{"formula": "hydroxylated α-cristobalite SiO₂(101) (single silanols, 4.9 OH/nm²)", "case": "reaction O-AlBr2* + H2O → O-AlBr(OH)* + HBr (co-reactant's ligand exchange; following O-H* + AlBr3 → O-AlBr2* + HBr; the grafted Al is bonded to one O and one OH of the surface), 1.63 nm² cell", "xc": "r2SCAN+rVV10", "ε_HOMO of the starting slab relative to the vacuum level [eV]": -7.83, "vacuum-aligned lowest empty level of the slab before the surface reaction [eV]": -1.95, "highest occupied level of the slab relative to the vacuum level after the reaction and removal of any gaseous product [eV]": -7.46, "vacuum-referenced LUMO level of the slab after the step and desorption of any gaseous product [eV]": -1.97}
{"formula": "amorphous phase of In-Ga-Zn-O with 3:1:1 cation stoichiometry", "case": "O atom (bonded to 2 In and 1 Ga; 3.39 Å from the defect) at interstitial H (charge +1; as a hydroxyl; nearest metals In at 2.6 Å, Ga at 2.7 Å, In at 2.7 Å, In at 2.9 Å and In at 3.0 Å)", "xc": "r2SCAN", "remark": "such values missed their lab check; a learned potential made the glass", "¹⁷O C_Q [MHz]": 2.33, "asymmetry ηQ of the quadrupole coupling tensor": 0.59}
{"formula": "amorphous In-Zn oxide (In:Zn = 1:1)", "case": "Zn atom (bonded to 4 O; 3.66 Å from the defect) (the lower in coupling of 2 such) at an O vacancy holding one H (charge -1; as H on metal; the missing O was bonded to 1 In and 2 Zn; nearest metals Zn at 1.7 Å, Zn at 1.9 Å, In at 2.1 Å, Zn at 3.3 Å and Zn at 3.5 Å)", "xc": "r2SCAN", "remark": "such values missed their lab check; a learned potential made the glass; it may ionize in a larger cell; metals trap two of the electrons, and in HSE06 such forms are almost never as stable as charge +1", "⁶⁷Zn quadrupole coupling constant (C_Q) [MHz]": -20.5, "asymmetry ηQ of the quadrupole coupling tensor": 0.24}
{"formula": "ZrSiO4", "sg": "I41/amd", "case": "F on O's site next to a vacancy of O, charge -2, spin 1/2, about Cs symmetry, nucleus: Zr with 7 O at 2.23 to 2.79 Å and 1 Si at 2.52 Å, with the most spin", "xc": "r2SCAN on HSE06 geometries", "net spin within the atom's Voronoi cell [electrons]": 0.512}
{"formula": "IrO₂", "sg": "P4₂/mnm", "case": "lithium substitutional on iridium, rich limits set by the pure elements or spontaneous vacancies, ignoring other compounds", "xc": "PBEsol on r2SCAN geometries", "remark": "not checked against measurements", "defect formation energy of dissolved Li, Ir-rich chemical potentials, bulk Li reference [eV]": -1.61, "defect formation energy of dissolved Li, O-rich chemical potentials, bulk Li reference [eV]": -4.26}
{"formula": "hydroxylated (111) surface of bixbyite-type In₂O₃ with a bridging OH coverage of 3.4 nm⁻²", "case": "surface O atom (bonded to 3 In, and to In of the adsorbate; 0.4 Å below the adsorbate-free surface's top heavy atom) beside the adsorbed product of the step O-InMe2* + H2O → O-InMe(OH)* + CH4 (earlier: InMe3 binds at O-H and loses Me as CH4), coverage 0.56 per nm²", "xc": "PBEsol ΔSCF on r2SCAN+rVV10 geometries", "remark": "its lab check passed, but had no case like this; the product may have lower forms", "BE(O 1s) relative to E_vac of the surface prior to adsorption (single-line experimental calibration) [eV]": 534.42, "O 1s binding energy shift relative to the substrate peak [eV]": 0.36}
{"formula": "Al₂O₃ film on the Si(001) substrate", "case": "O atom (bonded to 3 Al at 1.79 to 1.85 Å; 2.3 Å from the defect's centre; 2.7 Å into the amorphous Al2O3 from the interface) at an O vacancy (charge +2; 2.8 Å into the amorphous Al2O3 from the interface) in a stack", "xc": "r2SCAN ΔSCF on HSE06 geometries", "remark": "atoms' shifts narrowly missed their lab check; one small model of the interface; includes a wider rearrangement of the stack", "ΔEB(O 1s) relative to the same atom in the defect-free system [eV]": 1.67}
{"formula": "gaseous Cu(acac)(C2Me2)⁺", "case": "doublet, cation of: (acetylacetonato)(2-butyne)copper", "xc": "ωB97X-D3(BJ)", "minimum center–ligand bond length r(Cu–O) [Å]": 1.816, "longest centre–ligand distance r_max(Cu–O) [Å]": 1.852, "distance from the copper centre to a ligand carbon atom [Å]": 2.164, "smallest C2Me2-Cu-O angle [degrees]": 111, "largest C2Me2-Cu-O angle [degrees]": 150, "oxygen–copper–oxygen angle [degrees]": 99}
{"formula": "polar Pca2₁ Hf₀.₅Zr₀.₅O₂ with cation-site fractions of 3.12% Ca and 3.12% W", "case": "stress-free, one quasi-random Hf15Zr15CaWO64 cell, uniform polarization reversal through the tetragonal structure", "xc": "HSE06 on r2SCAN+rVV10 geometries", "calculated VBM–CBM gap (at the transition state) [eV]": 4.30}
{"formula": "reaction Ni(CH2CHCH2)2(g) + 17/2 O2(g) → Ni(s) + 6 CO2(g) + 5 H2O(g)", "xc": "optB88-vdW//rev-vdW-DF2", "remark": "this method missed its lab check, putting depositions too far uphill", "reaction energy (electronic) [eV]": -36.58, "Gibbs reaction energy at 200 °C, all gases at 1 bar each [eV]": -37.02, "Gibbs reaction energy at 300 °C, all gases at 1 bar each [eV]": -37.17, "Gibbs reaction energy at 400 °C, all gases at 1 bar each [eV]": -37.33}
{"formula": "reaction Al(CH3)3* → Al(CH3)2* + CH3* on Al-terminated θ-CuAl2(001) precovered with 3.8 (Cp) per nm²", "case": "1.83 nm² cell", "xc": "RPBE//rev-vdW-DF2", "remark": "the surface itself rearranges; the barrier may be far too high, as the path may not begin at the reactant's lowest pose; the layer rearranges into a higher form than its reference, and a lower one may exist; the search may have missed a lower arrangement of the layer", "reaction barrier measured from the adsorbed reactant [eV]": 2.23}
{"formula": "SiO₂ on (001)-oriented Si₀.₇₅Ge₀.₂₅ strained to match the silicon lattice", "case": "O atom (bonded to 2 Si at 1.62 Å with an angle of 148°; 2.4 Å from the defect's centre; 5.5 Å into the amorphous SiO2 from the other interface) at an O vacancy (charge 0; 4.5 Å into the amorphous SiO2 from the interface) in a stack", "xc": "HSE06", "remark": "one small model of the interface; the alloy is an ordered stand-in", "O IAO charge (ground state) [e]": -0.92}